Calculated properties

With r2SCAN meta-GGA, we obtain for LaY2C3O9F3 (Amm2) an E_f of -2.91 eV per atom.
Calculations on Pb2GeSn (P3m1) with DFT (PBEsol) yield an E_f of 0.26 eV per atom.
With HSE06 hybrid DFT, we obtain for SrPb2Te3 (P-3m1) an E_f of -0.95 eV per atom.
With DFT (PBEsol), we obtain for Si5GeS12 (C2) an E_f of -0.63 eV per atom.
With MACE-MPA-0 (machine-learned potential), we obtain for Zr6AlO (R-3) an E_f of -0.77 eV per atom.
Calculations on LaMnSi3 (I4mm) with r2SCAN meta-GGA yield an E_f of -0.37 eV per atom.
With PET-MAD-S 1.6 (machine-learned potential), we obtain for AuZn4 (I4/mmm) an E_f of -0.11 eV per atom.
Calculations on KLiBeTe2 (P3m1) with LAK yield an E_f of -0.77 eV per atom.